Computed values

compound  space group  system  method  remark  result
Ba4Au3  P-1  -  r2SCAN  -  mean atomic volume 42.4 Å³/atom
GaAl3N2P2  P3m1, No. 156  B_Ga defect, 1/4 substitution  r2SCAN  doubtful: a label or description may not fit the structure that was computed  average distance from the dopant site to its 4 nearest neighbors 1.779 angstrom
Zr6N2O  Pnnm, No. 58  (0 0 1) facet, 14.6 Å slab  r2SCAN  -  mean NN distance 2.218 angstrom; film thickness (nucleus to nucleus) 13.07 angstrom; shortest interatomic distance 2.069 angstrom
Cd8Se7Te  Pm, No. 6  neutral Se_i defect, 32-site supercell, all Δμ = 0 relative to the elemental phases  PET-MAD-S 1.6 (machine-learned potential)  -  formation enthalpy 1.35 eV
Sr4Mg3Al  P4/mmm  (110) surface, 8.6 Å film  HSE06  doubtful: it includes the strain energy of another functional's geometry  surface formation energy 0.53 J/m2
Sb4O2S2TeSe  Cm, No. 8  -  r2SCAN+D3(BJ)  -  mean atomic volume 23.7 Å³/atom
WIrO4  Cmmm, No. 65  (0 1 0) facet, 13.4 Å slab  PBEsol  -  work function Φ 4.88 eV
α-cristobalite SiO2  -  Ir_Si defect, 1/8 substitution  r2SCAN  -  ΔE_sub 9.07 eV
CsMnVCl6  P312, No. 149  (11-20) facet, 9.5 Å slab  r2SCAN  -  mean NN distance 2.465 angstrom; film thickness (nucleus to nucleus) 9.681 angstrom; shortest interatomic distance 2.200 angstrom
NiHfAs2  -  film, in (001) orientation,, ca. 13 Å thick, in the ordered crystal's own setting, outermost As sites occupied by Bi  PBEsol  -  mean NN distance 2.484 angstrom; vertical height h between the lowest and highest atoms 12.72 angstrom; distance from a substituted site to the nearest host atom in the film 2.696 angstrom
CaScIn6  P4/mmm, No. 123  neutral Vac_Sc defect, 32-site supercell, all Δμ = 0 relative to the elemental phases  mBEEF  doubtful: it includes the strain energy of another functional's geometry  formation enthalpy 1.72 eV
SrTi2Nb2O6  Cmmm  S substituting for O (3-fold site), 1 in 18  PBEsol  -  ΔE_sub 3.24 eV
Nb8Au  I4/mmm, No. 139  (1 1 0) facet, 20.5 Å slab  r2SCAN  -  work function Φ 4.51 eV
V3Mo3B4  C2  Nb substituting for V (6-fold site), 1 in 9  rMS-RPBEl  doubtful: it includes the strain energy of another functional's geometry  ΔE_sub 0.16 eV
NiBi  Cmcm, No. 63  Fe_Ni defect, 1/12 substitution  PBEsol  -  average DOS within approximately ±0.4 eV of the Fermi level 0.698 states/eV per atom; degree of spin polarisation around EF -12.65 %; net spin magnetic moment per cell 2.533 Bohr magnetons; maximum atom-resolved spin moment 2.301 Bohr magnetons
Na2Li2HfO4  C2/m, No. 12  (0 0 1) facet, 12.2 Å slab  vdW-DF2  -  conduction band minimum below the vacuum level 1.32 eV
CuTiO3  P-1, No. 2  -  HSE12s  -  theoretical max. energy gap near EF 4.569 eV; theoretical highest occupied to lowest unoccupied eigenvalue gap 4.569 eV; maximum atom-resolved spin moment 0.824 Bohr magnetons
Na2Li2IrO4  C2/m  neutral O vacancy (4-fold site), 27-atom cell, from the pure elements  r2SCAN  -  formation enthalpy 4.30 eV
Bi2Sb4STe8  Cm  sheet, 2 layers  HSE06+D3  -  theoretical Eg (direct) 0.820 eV
WMoCr  P4/nmm  (100) surface, 9.1 Å film  LDA  -  average DOS within approximately ±0.2 eV of the Fermi level 0.966 states/eV per atom
TiTaFeCo  F-43m, No. 216  -  LDA  -  magnetic moment 0.34 μB per atom
Sr3MnFeO7  I4mm, No. 107  -  vdW-DF-cx  doubtful  degree of spin polarisation around EF -24.50 %
InGa2Sn  P4/nmm, No. 129  (1 0 1) facet, 4.1 Å slab  PBEsol  -  theoretical band gap 0.00 eV
NiPd2Tl  P4/mmm, No. 123  -  r2SCAN  -  mean atomic volume 15.6 Å³/atom